{"compound": "hexagonal La2O3", "space_group": "P-3m1", "system": "Ge on La's site, charge 0, spin 1/2, about C3v symmetry, nucleus: La with 7 O at 2.39 to 2.74 Å, 5.78 Å from the atom with the most spin, mean of 3 alike", "method": "PBEsol on HSE06 geometries", "remark": "this charge is never the stable one; the isotropic part lacks core polarization", "¹³⁹La isotropic hyperfine coupling constant [MHz]": 9.27, "b(¹³⁹La) (A∥ = a_iso + 2b) [MHz]": 0.50}
{"compound": "baddeleyite (ZrO2)", "system": "La_Zr-Cl_O pair, charge +1, spin 1/2, on the O site with 3 Zr at a mean 2.09 Å, about C1 symmetry, nucleus: La with 6 O at 2.25 to 2.46 Å and 1 Cl at 2.84 Å, part of the defect, 3.75 Å from the atom with the most spin", "method": "r²SCAN on HSE06 geometries", "remark": "this charge is never the stable one; the isotropic part lacks core polarization", "¹³⁹La isotropic hyperfine coupling constant [MHz]": -1.15, "b(¹³⁹La) (A∥ = a_iso + 2b) [MHz]": -0.36}